BaGe2F6 in C2/c | HSE | theoretical band-gap energy: 5.74 eV